Calculated properties

Calculations on Ba2ZrTiO6 in Fm-3m with DFT (r2SCAN) yield a mean atomic volume of 13.8 Å^3/atom.
Calculations on Sn2CuAg in P3m1, No. 156 (on the lattice of AgCuAl2) with PBE+D3 yield a DOS within ~0.2 eV of E_F of 0.352 states/eV per atom and an average band velocity magnitude at E_F of 9.856 10⁵ m/s.
Calculations on Ga2InN3 in Cm, No. 8 with DFT-PBEsol yield a cell length a of 14.34 Å, a b-axis length of 3.282 Å, a c of 6.614 Å, a D_calc of 6.494 g/cm^3, a mean distance to the closest neighbouring atom of 1.977 Å and an interaxial angle β in the conventional cell of 103.2 deg.
Calculations on CaCr2SnO6 in C2 with DFT (r2SCAN) yield a largest single-site spin moment (m_max) of 2.930 μB.